DFT results

| Formula | Space group | Case | Functional | Remark | Surface energy [J/m2] |
|---|---|---|---|---|---|
| CuPt-ordered Ga₂AsSb(11-20) slab | - | 6.3 Å slab | LDA | doubtful: it includes the strain energy of another functional's geometry | 0.70 |
| Ga₂AlNP₂(010) slab | Cm | 5.5 Å slab | PET-MAD-S 1.6 (machine-learned potential) | - | 0.98 |
| ScBSe₃(100) slab | I-4m2 | 5.4 Å slab | PET-MAD-S 1.6 (machine-learned potential) | - | 0.86 |
| Fe₃Al(110) slab | Fm-3m | 4.0 Å slab | r²SCAN | doubtful: it includes the strain energy of another functional's geometry | 2.17 |
| Heusler ScCu₂In(110) slab | Fm-3m | 11.2 Å slab | PBE | doubtful: it includes the strain energy of another functional's geometry | 1.27 |
| BeGePAs(11-20) slab | R3m | 9.5 Å slab | MACE-MPA-0 (machine-learned potential) | - | 0.63 |
| CdHg₂Zn₃Se₆(010) slab | Cm | 12.7 Å slab | PBEsol+D3 | doubtful: it includes the strain energy of another functional's geometry | 0.45 |
| B33 ZrNi | Cmcm | (010) surface, 4.9 Å film | EAM (force field) | - | 2.04 |
| NiSb2 | Pnnm | (010) surface, 6.3 Å film | LDA | doubtful: it includes the strain energy of another functional's geometry | 1.10 |
| BaAu₂(11-20) slab | P6/mmm | 4.8 Å slab | PET-OMat-S (machine-learned potential) | - | 0.56 |
| ThCoSi3 | I4mm | (100) surface, 6.2 Å film | r²SCAN | - | 1.42 |
| Cu3Al | Pmmn | (100) surface, 6.3 Å film | EAM (force field) | - | 1.25 |